Computed values

PBEsol on HSE06 geometries gives iron on the silicon site (Fe_Si) in 4H-silicon carbide (4H polytype, charge -2, spin 2, on the hexagonal site of Si, about Cs symmetry, nucleus: C with 3 Si at 1.82 to 1.83 Å and 1 Fe at 2.04 Å, 2.04 Å from the atom with the most spin) (remark: sensitive to the k-mesh) an isotropic ¹³C hyperfine coupling constant of -1.96 MHz, an axial component b of the carbon-13 hyperfine tensor (A∥ = a + 2b) of 2.31 MHz and a site spin magnetisation (Voronoi-cell integration) of 0.107 electrons.